Simulation summary

magnesium indium bromide (MgInBr3) in C2/m, spin polarization neglected; r²SCAN+U+rVV10; formation enthalpy: -1.28 eV atom⁻¹
copper sulfide (CuS) in R-3m; r2SCAN; formation enthalpy: -0.23 eV atom⁻¹; vs expt.: CuS (hexagonal, P63/mmc): formation enthalpy = -53 kJ/mol
barium strontium manganese oxide (BaSrMn2O6) in P6_3/mmc; r²SCAN+U; formation enthalpy: -2.52 eV atom⁻¹
uranium boride (UB12) in Fm-3m; r2SCAN; formation enthalpy: -0.28 eV atom⁻¹; vs expt.: formation enthalpy = -0.3454 eV/atom (298 K)
LaGaOS2 in Pbcm; r2SCAN; formation enthalpy: -2.15 eV atom⁻¹
CsMn2PSe in I4mm; r²SCAN+rVV10; formation enthalpy: -0.95 eV atom⁻¹
CeFeSnH2 in Cmcm; r2SCAN; formation enthalpy: -0.38 eV atom⁻¹
sodium barium arsenide (Na2BaAs2) in I4/mmm; HSE06; formation enthalpy: -0.76 eV atom⁻¹
bismuth iron osmium oxide (Bi2FeOs3O14) in C2/m; r2SCAN; formation enthalpy: -1.09 eV atom⁻¹
BaTeO3 in P21/m; r²SCAN+D3; formation enthalpy: -2.16 eV atom⁻¹
Mo2MnCo2Ga in R-3m; r2SCAN; formation enthalpy: -0.01 eV atom⁻¹
lithium vanadium fluoride (Li2VF4) in Cmmm; r²SCAN+U; formation enthalpy: -3.00 eV atom⁻¹